{"compound": "WS2", "system": "sheet, +0.5% uniaxial strain in its plane, at right angles to a shortest lattice vector", "method": "Stillinger-Weber (force field)", "E_strained − E_unstrained [meV/atom]": 0.272, "uniaxial stress (tension positive) [N/m]": 0.616}
{"compound": "HfTiN2", "space_group": "P4/mmm", "method": "RPBE", "cell volume per atom [A^3/atom]": 11}